First-principles data

| crystal | symmetry | case | functional | remark | result |
|---|---|---|---|---|---|
| MnCo3Al4 | P4/mmm | - | PBEsol | - | bulk modulus 179 GPa |
| NiAgCu2 | R-3m | (11-20) surface, 6.6 Å film | vdW-DF3-opt2 | - | electron work function 4.7 eV |
| Hf2Pt2AlSb | I-42d | (110) surface, 4.4 Å film | r2SCAN | - | mean NN distance 2.579 angstrom; film thickness (nucleus to nucleus) 2.781 angstrom; minimum nearest-neighbour distance 2.495 angstrom |
| NiCl2 | P63mc | S substituting for Cl (site 2 of 2), 1 in 16 | rVV10 | - | total magnetic moment per cell 15 Bohr magnetons; maximum local spin moment 1.486 Bohr magnetons |
| Zr2WTiTe8 | C2/m | 2D sheet, 1L | PBEsol+DMFT | - | computed energy band gap 0.0 eV |
| Ba3Hf2InO9 | P-3m1 | Sr dopant on a Ba site (site 1 of 2), on 1 of 6 sublattice sites | SCAN+rVV10 | doubtful: it includes the strain energy of another functional's geometry | substitution energy 0.3 eV |
| Fe9AlGa2 | P-3m1 | - | LDA | - | magnetic moment 1.7 μB/atom |
| Sr2Ca6SiGe3 | Pm | - | HSE06 | - | volume 30 Å³ per atom |
| Ir8Co | I4/mmm | (100) slab, slab thickness = 16.1 Å | PBEsol | - | surface energy σ 3.4 J/m² |
| NiAs-type ScTe | P6_3/mmc | Sb dopant on a Sc site, on 1 of 18 sublattice sites | r2SCAN | - | electronic DOS in a window of about ±0.4 eV centered on the Fermi energy 0.723 states/eV per atom |
| Pd3AuP8 | R-3 | neutral P-site vacancy (next to 1 Au, 1 P and 2 Pd), periodic cell with 24 atoms | r2SCAN+D3(BJ) | - | electronic DOS in a window of about ±0.4 eV centered on the Fermi energy 0.274 states/eV per atom |
| Ba4SnGeO8 | Pm | - | rigid-ion Morse (force field) | - | volume 19 Å³ per atom |